DFT results

[Pb(C₃H₄N₂)(OH)(H₂O)₂]+ in water, distorted seesaw, singlet, ligand bound by 1 ring N, protonated at ring N; ligand, in any protonation state: pyrazole
functional: ωB97M-V/SMD//B3LYP-D4 with no outer waters
Wiberg bond order from Pb to the ligand's ring N: 0.36
Wiberg bond order from Pb to hydroxide: 0.55
Wiberg bond order from Pb to water: 0.19

an isolated pair of neutral Na and Ir atoms, lowest electronic state found, relative to the separate atoms
functional: scalar-relativistic ωB97M-V
remark: not checked against measurements; lacks spin-orbit coupling, which matters here
interaction energy (1.5 Å apart): 10.04 eV
interaction energy (1.6 Å apart): 6.591 eV
interaction energy (1.8 Å apart): 2.124 eV
interaction energy (2 Å apart): -0.046 eV
interaction energy (2.2 Å apart): -1.155 eV

the reaction Mo(NH3)F3* → Mo(NH2)(HF)F2* on Mo/N-terminated β-Mo2N(001)
functional: r²SCAN+rVV10//rev-vdW-DF2
remark: this method puts whole depositions too far uphill
reaction energy (each species adsorbed separately): 1.02 eV

pristine (100) surface of TiN, reaction MoO2Br2 → MoO2Br* + Br* at a full inhibitor layer of bis(dimethylamino)dimethylsilane (bound by SiMe2(NMe2)2 → SiC4H12N* + C2H6N*; 1.1 per nm²), 1.78 nm² cell, gas at 10 Pa
functional: transition-state theory on r²SCAN+rVV10
remark: not checked against measurements; from a constrained structure, not a true saddle; the product can fall back, so it assumes a further step that takes 1 s; with estimated vibrations
log10 of the net rate per site in s⁻¹, ignoring competing reactions (250 °C): 2.6
log10 of the net rate per site in s⁻¹, ignoring competing reactions (400 °C): 2.3
log10 of the net rate per site in s⁻¹, ignoring competing reactions (550 °C): 2.1

Al(CH₃CH(CH₂)CH₃)2(Me-amd)* → Al(CH₃CH(CH₂)CH₃)(Me-amd)* + CH₃CH(CH₂)CH₃* on the Al/Ni-terminated NiAl(110) surface, Me-amd: N,N'-dimethylacetamidinate
functional: harmonic transition-state theory on RPBE//rev-vdW-DF2
log10 of the backward rate constant in s⁻¹ (300 °C, per site at unit coverages): 4.6
log10 of the reaction probability per collision from the gas (300 °C): -16.8

Mg₃Pt [P6₃/mmc], r2SCAN structure
functional: PBEsol
ballistic conductance per area (across the (0001) plane): 0.677 ×10¹⁵ S/m²
ballistic conductance per area (across the (10-10) plane): 0.665 ×10¹⁵ S/m²
ballistic conductance per area (across the (11-20) plane): 0.650 ×10¹⁵ S/m²
ballistic conductance per area (across the (10-11) plane): 0.690 ×10¹⁵ S/m²

bare (111)-oriented rhodium surface, surface Rh atom (bonded to 9 Rh, and to Mo of the adsorbate; 0.1 Å above the adsorbate-free surface's top heavy atom) beside the adsorbed product of the step MoF6 → MoF5* + F*, coverage 1.01 per nm²
functional: r²SCAN ΔSCF on r²SCAN+rVV10 geometries
remark: its lab check passed, but had no case like this; the product may have lower forms
core-level Rh 3d5/2 binding energy (from the Fermi level, calibrated to one measured line): 307.67 eV
core-level Rh 3d5/2 binding-energy shift (relative to the substrate's own line): 0.45 eV
initial-state part of the Rh 3d5/2 shift (relative to the substrate's own line): 0.07 eV
final-state (screening) part of the Rh 3d5/2 shift (relative to the substrate's own line): 0.38 eV

diamond (C), pair made of Mg on a lattice site and a H interstitial, charge -1, atom: Mg with 1 H at 1.56 Å and 10 C at 1.78 to 2.51 Å, part of the defect
functional: HSE06 ΔSCF on r²SCAN geometries
remark: such values missed their lab check, which had only other elements; the frozen core may make Mg's shifts 10 to 20% too large
core-level Mg 2p binding-energy shift (relative to Mg on C's site at charge -2): 2.67 eV